Calculated properties

| compound | space group | system | functional | remark | result |
|---|---|---|---|---|---|
| ScPS4 | P-1 | sheet, 1 layer | LDA | - | directionally averaged hole effective mass (harmonic mean) 2.035 mₑ |
| monoclinic C₇Hf₄Nb₂Ta | Cm | - | PBEsol | - | DOS within ~0.4 eV of EF 0.264 states/eV per atom; ΔE_mix vs. C2/m Hf₄Nb₃C₇ and C2/m Hf₄Ta₃C₇ -0.765 meV atom⁻¹ |
| SrTl2SnCl6 | R3 | In substituting for Tl (site 2 of 2), 1 in 8 | PBEsol | - | cell length a 7.677 Å; unit-cell parameter c 18.92 Å; average nearest-neighbor distance at the 6-coordinate dopant site 3.150 Å; volume change per atom -0.118 % |
| ZrTi3Cu2Au6 | I4mm | - | r²SCAN | - | heat of formation -0.4 eV atom⁻¹ |
| TaSn2 | I4/mcm | neutral Sn-on-Ta antisite, 24-atom cell, Sn-rich | PBEsol | - | defect formation enthalpy ΔHf 0.4 eV |
| SnZrCl6 | R-3 | Ge substituting for Sn, 1 in 4 | MN15 | doubtful: the cells may differ in a second way, such as a distortion that only some of them made, so their differences needn't come from the stated change | computed largest spacing between adjacent energy levels near the Fermi level 5.542 eV; computed highest occupied to lowest unoccupied eigenvalue gap 5.542 eV |
| tetragonal InS₄Sc₈(101) | I4/m | film 3.4 angstroms in thickness | BLYP | - | work function 2.3 eV |
| orthorhombic HfSi₈TiZr₂ | Amm2 | - | HSE06 | - | DOS within ~0.4 eV of EF 0.230 states/eV per atom; Hill shear modulus 107.8 GPa; Hill-averaged Young's modulus 256.7 GPa; Poisson's ratio (Voigt–Reuss–Hill average) 0.191 |